{"compound": "one Zr atom on free-standing graphene with a single C vacancy", "method": "r2SCAN+rVV10", "remark": "not checked against measurements; leaving the opening costs more", "barrier to pass through the sheet from where it lands [eV]": 5.07}
{"compound": "O2 adsorption complex on Si0.5Ge0.5(100)-(2x1) at an chlorine coverage of one atom per dimer atom", "system": "coverage 0.82 per nm², intact", "method": "r2SCAN+rVV10", "remark": "one random arrangement of the alloy; at best metastable, as a reacted form is lower in r2SCAN+rVV10; a bond of the surface opens", "net Bader charge on the adsorbate [e]": -1.70, "vacuum level shift on adsorption [eV]": -0.15, "magnitude of the adsorbate's Hirshfeld spin moment [μB]": 0.00}
{"compound": "gaseous Ru(OAc)⁺", "system": "triplet, cation of: (acetato)ruthenium", "method": "PBE0-D3(BJ)//ωB97X-D3(BJ)", "electronic energy of the quintet relative to the triplet [eV]": 0.28}
{"compound": "B adlayer on the Co(0001) surface", "system": "0.85 nm² cell", "method": "rev-vdW-DF2", "remark": "may be far too high, as forms that rebuild the surface were set aside", "work function (9.4 per nm²) [eV]": 4.97, "mean Bader charge per adsorbate (9.4 per nm²) [e]": -0.11}
{"compound": "melt-quenched amorphous InGaZnO4 (quench rate 270 K/ps)", "system": "Ga atom (neighbours O at 1.82, 1.85, 1.86 and 1.91 Å; nearest metal In at 3.04 Å; 2.4 Å from the defect) at interstitial H (charge 0; as H on metal; nearest metals Zn at 1.7 Å, Ga at 2.4 Å, Zn at 2.5 Å, Ga at 2.8 Å and In at 3.0 Å)", "method": "DFT (r2SCAN)", "remark": "a learned potential made the glass; the structure isn't a minimum in HSE06; this form is never the stable one in HSE06", "net s spin on the atom (in its PAW sphere) [electrons]": -0.003, "net p spin on the atom (in its PAW sphere) [electrons]": -0.003, "net d spin on the atom (in its PAW sphere) [electrons]": 0.002}
{"compound": "3C-SiC", "space_group": "F-43m", "system": "Zr on C's site, charge +2, Zr relaxed off the site, like an interstitial beside a vacancy, no free-carrier scattering, 1e20 defects/cm³", "method": "PBEsol (partly with r2SCAN force constants) + T-matrix and Boltzmann transport", "remark": "the same calculation in r2SCAN missed its lab check on dopants that give free carriers; the defect's scattering is probably a little low; may not be converged in the phonon mesh; from a small supercell, whose images affect the defect strongly", "lattice thermal conductivity at 200 K [W/(m K)]": 192, "lattice thermal conductivity at 400 K [W/(m K)]": 114, "lattice thermal conductivity at 600 K [W/(m K)]": 85.0}
{"compound": "reaction Cu(Me-amd)* + O* → Cu(CH3NC(CH3)NCH2)* + OH* on Cu(111)", "system": "Me-amd: N,N'-dimethylacetamidinate", "method": "harmonic transition-state theory on r2SCAN+rVV10//rev-vdW-DF2", "remark": "the same calculation in rev-vdW-DF2 missed its lab check on barriers", "log10 of the forward rate constant in s⁻¹ (200 °C, per site at unit coverages)": 4.2, "log10 of the forward rate constant in s⁻¹ (300 °C, per site at unit coverages)": 5.7, "log10 of the forward rate constant in s⁻¹ (400 °C, per site at unit coverages)": 6.8, "log10 of the backward rate constant in s⁻¹ (300 °C, per site at unit coverages)": 4.0}
{"compound": "zirconium silicide (Zr2Si)", "space_group": "I4/mcm", "system": "interstitial Zr (Zr_i)", "method": "DFT (r2SCAN)", "remark": "not checked against measurements; a lower path may exist", "migration volume (in the basal plane) [Å³]": 1.7, "Vineyard attempt frequency (in the basal plane) [THz]": 5.0, "magnitude of the saddle's imaginary frequency (in the basal plane) [THz]": 1.7}
{"compound": "gas-phase reaction LaCp2(NEtMe) → LaCp2 + NEtMe", "method": "r2SCAN-D4//PBE0-D3(BJ)", "remark": "not checked against measurements", "bond dissociation enthalpy at 298 K [kJ/mol]": 312.5}
{"compound": "homogeneous gas reaction in which WOF4 and Si2H6 swap ligands to yield WH(O)F3 and SiH3SiH2F", "method": "ωB97M-V//ωB97X-D3(BJ)", "remark": "not checked against measurements", "reaction enthalpy at 298 K [kJ/mol]": 13.8, "Gibbs energy of reaction at 100 °C and 1 bar [kJ/mol]": 1.9, "Gibbs energy of reaction at 200 °C and 1 bar [kJ/mol]": -1.1, "Gibbs energy of reaction at 300 °C and 1 bar [kJ/mol]": -4.0, "Gibbs energy of reaction at 400 °C and 1 bar [kJ/mol]": -6.9}
{"compound": "wurtzite Al0.67Sc0.33N with Zn on 4.17% of the cation sites and Ti on 4.17% of the cation sites", "system": "stress-free, one quasi-random Al28Sc16Ti2Zn2N48 cell, single domain", "method": "r2SCAN+rVV10", "remark": "not checked against measurements", "elastic constant C11 [GPa]": 301, "elastic constant C12 [GPa]": 151, "elastic constant C13 [GPa]": 135, "elastic constant C33 [GPa]": 193, "elastic constant C44 [GPa]": 98}
{"compound": "gaseous BCl2(AsH3)", "system": "name: (arsine)dichloroboron", "method": "r2SCAN-D4//ωB97X-D3(BJ)", "remark": "not checked against measurements", "vertical ionization energy [eV]": 6.69, "adiabatic ionization energy [eV]": 6.16, "vertical electron affinity [eV]": 0.18, "adiabatic electron affinity [eV]": 1.00, "anion vertical detachment energy [eV]": 1.91}
{"compound": "a-Ga-Zn-O (cation ratio Ga:Zn = 1:2)", "system": "O atom (bonded to 1 Ga and 2 Zn at 1.88 to 1.99 Å), defect-free, quenched sample 2", "method": "r2SCAN with semicore states", "remark": "such values missed their lab check; a learned potential made the glass", "quadrupole coupling C_Q of ¹⁷O [MHz]": 5.00}
{"compound": "free-standing θ-Al2O3(100) slab (C2/m) with 6 cation layers", "system": "indexed on a 11.8 × 2.9 × 5.6 Å cell, at -2% biaxial strain, bare", "method": "r2SCAN+rVV10", "remark": "not checked against measurements", "mean bond length in cation layer 1 (counted from the surface, mean of both faces) [Å]": 1.824, "mean bond length in cation layer 2 (counted from the surface, mean of both faces) [Å]": 1.836, "mean bond length in cation layer 3 (counted from the surface, mean of both faces) [Å]": 1.839}
{"compound": "reaction CoCp(CO)2(g) + 2 SiH4(g) → CoSi2(s) + CpH(g) + 2 CO(g) + 7/2 H2(g)", "method": "rev-vdW-DF2", "remark": "this method missed its lab check, putting depositions too far uphill", "electronic reaction energy [eV]": -0.04, "reaction free energy with each gas at 1 bar (200 °C) [eV]": -2.21, "reaction free energy with each gas at 1 bar (300 °C) [eV]": -2.62, "reaction free energy with each gas at 1 bar (400 °C) [eV]": -3.04}
{"compound": "β-ZrF4(100) slab with one ZrF4 unit added", "system": "reaction Zr* + 4 F* + Sn(acac)2(g) → ZrF3(acac)(g) + SnF(acac)(g) at the added Zr atom (originally bonded to 6 F), 1.54 nm² cell", "method": "RPBE//r2SCAN+rVV10", "remark": "r2SCAN+rVV10 missed its lab check on which materials etch", "overall reaction energy per atom removed [eV]": -0.67}
{"compound": "indium-doped SiGe (F-43m) with a dopant concentration of 8.7×10²⁰ atoms/cm³ (3.7% of the silicon replaced)", "system": "ordered alloy, periodic array of neutral dopants, at the undoped r2SCAN lattice, no spin-orbit coupling", "method": "TASK on r2SCAN geometries", "remark": "not checked against measurements", "shift on doping of the lowest level into which the valence band edge splits [eV]": -0.644, "spectral weight of the lowest level into which the valence band edge splits [%]": 17, "shift on doping of the second-lowest level into which the valence band edge splits [eV]": 0.258, "spectral weight of the second-lowest level into which the valence band edge splits [%]": 81}
{"compound": "tetragonal (P4mm) KNbO3(001) sandwiched between short-circuited Rh(001) electrodes", "system": "17 cation planes thick, ending in KO, fcc Rh strained to fit the film, abrupt single-domain model", "method": "PBEsol on r2SCAN+rVV10 geometries", "remark": "not checked against measurements; a band edge is near the Fermi level in r2SCAN+rVV10, so carriers may spill into the film", "out-of-plane electric field in the film (negative if it opposes the polarization) [MV/cm]": -1.8}
{"compound": "V_O + 2H near the interface of a-Al2O3 on bixbyite In2O3(001)", "system": "1.9 Å into the amorphous Al2O3 from interface 1", "method": "TASK", "remark": "one site in one model; shallow levels aren't counted; the passivant doesn't stay bonded at the defect; includes a wider rearrangement of the stack", "stable charge with the Fermi level at the VBM of bixbyite In2O3 [e]": 4, "stable charge with the Fermi level at the CBM of bixbyite In2O3 [e]": 2}
{"compound": "dissociation of [Cu(C3H4N2)(H2O)2]⁺ into [Cu(C3H4N2)(OH)], H2O and H⁺ in water", "system": "ligand, in any protonation state: imidazole", "method": "PBE0-D3(BJ)/SMD//B3LYP-D4 with 12 explicit outer waters", "remark": "the same calculation in ωB97M-V/SMD missed its lab check; the method's mean absolute error on like measurements is 2.2 log units; a structure keeps a stray imaginary mode", "pKa at 25 °C": 7.0}
{"compound": "surface reaction CH2CH_ads → CH2C_ads + H_ads on NiSi(111), Ni/Si termination", "method": "RPBE//rev-vdW-DF2", "activation barrier from the adsorbed reactant [eV]": 2.05}
{"compound": "gaseous MoO2Cl⁺", "system": "singlet, cation of: chlorodioxomolybdenum", "method": "ωB97X-D3(BJ)", "Hirshfeld charge on the Mo atom [e]": 1.30, "Hirshfeld charge on each O atom [e]": -0.17, "Hirshfeld charge on the Cl atom [e]": 0.03}
{"compound": "reaction Mo(N(CH3)2)4* + O* → Mo(CH3NCH2)(N(CH3)2)3* + OH* on Mo(110) precovered with 9.1 O per nm²", "system": "1.75 nm² cell", "method": "harmonic transition-state theory on RPBE//rev-vdW-DF2", "remark": "may be too fast, as any rise to the separated fragments isn't counted", "log10 of the forward rate constant in s⁻¹ (200 °C, per site at unit coverages)": 0.1, "log10 of the forward rate constant in s⁻¹ (300 °C, per site at unit coverages)": 2.3, "log10 of the forward rate constant in s⁻¹ (400 °C, per site at unit coverages)": 3.9}
{"compound": "gas-phase reaction BCl2(OEt) → BHCl2 + MeCHO", "method": "transition-state theory on r2SCAN-D4//PBE0-D3(BJ)", "remark": "not checked against measurements", "log10 of the high-pressure rate constant in s⁻¹ (200 °C)": -12.0, "log10 of the high-pressure rate constant in s⁻¹ (300 °C)": -7.6, "log10 of the high-pressure rate constant in s⁻¹ (400 °C)": -4.5}